DFT results

Ca2ZnPAs (space group Cmc21) by r2SCAN meta-GGA => mean electronic relative permittivity 8.797, long-wavelength refractive index (mean over directions) 2.966
CdS (space group R3m) by r²SCAN+D4 => mean electronic relative permittivity 5.448, long-wavelength refractive index (mean over directions) 2.334 [measured: CdS (P63mc): refractive index 2.48 (at 630 nm); CdS (wurtzite, P63mc): electronic permittivity 5.32 (298 K)]
NaBaAgSnTe2S2 (space group C2) by DFT (PBEsol) (remark: doubtful) => mean electronic relative permittivity 7.632, long-wavelength refractive index (mean over directions) 2.763
AsO3Sc (space group R3m) by r²SCAN+D3(BJ)-ATM => mean electronic relative permittivity 3.763, long-wavelength refractive index (mean over directions) 1.940, birefringence (extraordinary less ordinary index) -0.127
Li3NbO4 (space group I4/mmm), -1.5% biaxial strain in the (110) plane by DFT (PBEsol) (remark: doubtful) => mean electronic relative permittivity 4.965, long-wavelength refractive index (mean over directions) 2.228
CN4Si3 (space group Pm) by DFT (PBEsol) (remark: doubtful) => mean electronic relative permittivity 5.786, long-wavelength refractive index (mean over directions) 2.405
FrAu2CuSe2 (space group C2/m), on the lattice of FrAu2CuS2 by r²SCAN+D3(BJ) => mean electronic relative permittivity 5.706, long-wavelength refractive index (mean over directions) 2.389
AgHgPSe4 (space group Pc) by DFT (PBEsol) (remark: doubtful) => mean electronic relative permittivity 11.08, long-wavelength refractive index (mean over directions) 3.329
O5Ta2 (space group C2/m) by DFT (PBEsol) (remark: doubtful: a label or description may not fit the structure that was computed) => mean electronic relative permittivity 3.749 [measured: O5Ta2 (phase not stated): electronic permittivity 4.84 (from refractive index squared)]
BrCl3Fr6H2 (space group Cm) by r2SCAN meta-GGA => mean electronic relative permittivity 2.620, long-wavelength refractive index (mean over directions) 1.619
GeK4Se2SnTe2 (space group Pm) by r2SCAN meta-GGA => mean electronic relative permittivity 5.889, long-wavelength refractive index (mean over directions) 2.427
ZnTe (space group F-43m) by PBEsol+U (remark: doubtful) => mean electronic relative permittivity 8.846, long-wavelength refractive index (mean over directions) 2.974 [measured: electronic permittivity 7.4, refractive index 2.8 (zincblende, at 1030 nm)]
BaSrCaB2O6 (space group Cm) by r²SCAN+D4 => mean electronic relative permittivity 3.137, long-wavelength refractive index (mean over directions) 1.771
BaI2O4 (space group Ccce) by DFT (PBEsol) (remark: doubtful) => mean electronic relative permittivity 4.824, long-wavelength refractive index (mean over directions) 2.196
scheelite-type O4VY by r2SCAN meta-GGA => mean electronic relative permittivity 4.598, long-wavelength refractive index (mean over directions) 2.144, birefringence (extraordinary less ordinary index) -0.093 [measured: O4VY (I41/amd): refractive index 1.97 (at 800 nm); O4VY (tetragonal, I41/amd): size of the birefringence 0.23 (single crystal, at 589 nm)]
CsH2P (space group Amm2) by DFT (PBEsol) => mean electronic relative permittivity 4.226, long-wavelength refractive index (mean over directions) 2.056